Computed values

[r2SCAN+rVV10] B4AsP3 (P3m1), (11-20) surface plane: surface energy = 1.75 J/m2
[r2SCAN+rVV10] Rb2TeCl4 (I4/mmm), (213) surface plane: surface energy = 0.18 J/m2
[r2SCAN] Ca2MgTeO6 (P-1), (110) surface plane: surface energy = 1.00 J/m2
[r2SCAN] AgCuCdSiSe4 (I-4), (001) surface plane (remark: may be polar): surface energy = 0.51 J/m2
[r2SCAN] magnesium metavanadate (MgV2O6) (C2/m), (10-1) surface plane: surface energy = 0.59 J/m2
[r2SCAN] Be4Si3BC3N (P63mc), (20-21) surface (remark: may be polar): surface energy = 2.15 J/m2
[r2SCAN] BaTbCuTeS2 (Pnma), (100) surface plane: surface energy = 0.55 J/m2
[r2SCAN+U+rVV10] LuCuO3 (Pnma), (201) surface plane: surface energy = 1.58 J/m2
[r2SCAN+rVV10] MgSb2O6 (P42/mnm), (201) surface: surface energy = 1.80 J/m2
[r2SCAN] MnCo3Al4 (R-3m), (10-11) surface plane: surface energy = 2.08 J/m2
[r2SCAN] Zr3Ru3SiP2 (P-62m), (20-21) surface plane: surface energy = 2.03 J/m2
[r2SCAN] BaSnS2 (P2_1/c), (110) surface plane: surface energy = 0.33 J/m2